First-principles data

According to r²SCAN, Ba₃HfSn₂O₉ (011̄2) (space group P3̄m1) (terminated by half a plane of O, with BaSnO, 2 O and BaHfO beneath) has a filled surface states above valence top of 0.50 eV and a tensile surface stress averaged over directions of 0.6 N/m.

According to HSE, the (001) surface of AgHg2InS4 (space group I-42m) (ending in half a plane of Hg over 2 S, from the bulk band edges) has an ionization potential of 5.90 eV.

According to r2SCAN with HSE06 band edges, Sn on Zn's site in Zn2SnO4 (space group P4122) (site 4a at 0 0.22 0, in the growth that favours it most) (remark: further charges may be stable) has a formation energy with Fermi level in mid gap of -1.71 eV.

According to r2SCAN with HSE06 band edges, Re vacancy in Li5ReO6 (space group C2/m) has a unpaired electrons (charge +3) of 0.00, a unpaired electrons (charge +2) of 1, a unpaired electrons (charge +1) of 0.00, a unpaired electrons (charge 0) of 1, a unpaired electrons (charge -1) of 0.00 and a unpaired electrons (charge -2) of 1.

According to r2SCAN+rVV10, the (122) surface of MgZnSe2 (space group Pmn21) (ending in MgZnSe2 over MgZnSe2) has a mean surface energy of 0.59 J/m² and a mean tensile surface stress averaged over directions of 0.2 N/m.

According to PBE0, gallium at the hafnium position neighboring fluorine at the oxygen position in ordered Hf₀.₅Zr₀.₅O₂ (space group Pc) (an ordered alloy) has a binding energy (positive if they attract) (F_O(+1) + Ga_Hf(0) → F_O–Ga_Hf(+1)) of 0.27 eV and a binding energy (positive if they attract) (F_O(+1) + Ga_Hf(-1) → F_O–Ga_Hf(0)) of 0.48 eV.

At the r²SCAN level, a random alloy of Mg2Ge0.743Si0.257 (space group Fm-3m) shows a mixing energy of 0.0 meV/atom, an interaction parameter of 0.000 eV per shared site, a density of 2.84 g/cm³ and a volume above Vegard's law of 0.0 %.

At the r²SCAN level, a titanium monovacancy neighboring niobium at the titanium position in rutile (titanium(IV) oxide) (remark: sensitive to the host's soft mode; the host may rearrange around Nb_Ti–v_Ti(+1); the host may rearrange around Nb_Ti–v_Ti(0)) shows a metastable transition level above valence band (+1/0) of 0.58 eV.

At the r2SCAN with HSE06 band edges level, interstitial copper in paratellurite (tellurium(IV) oxide) shows a zero phonon line (hole capture at charge -1) of 2.52 eV, a relaxation energy (hole capture at charge -1) of 0.49 eV, a mean phonon energy (hole capture at charge -1) of 55 meV, a lower bound on the Huang Rhys factor (hole capture at charge -1) of 9.1, a classical barrier to nonradiative capture (hole capture at charge -1) of 2.07 eV and an emission width at 300 K (hole capture at charge -1) of 0.44 eV.

According to r²SCAN, Te at infinite dilution in AgAu₂ (space group Immm) (remark: it replaces Au; with a chemical potential of -0.04 eV for the replaced atom) has a heat of solution from its element of 0.88 eV.

At the r2SCAN with HSE06 band edges level, niobium at the titanium position in TiSi₂O₆ (space group C2/c) shows an emission width at 300 K (hole capture at charge 0) of 0.72 eV.

According to DD-RSH-CAM, a nitrogen monovacancy in Ca₄MgSi₂N₆ (space group Fddd) (site 16f at 0.12 0.49 0.12) has a transition level above valence band (0/-1) of 3.85 eV and a transition level below conduction band (0/-1) of 0.39 eV.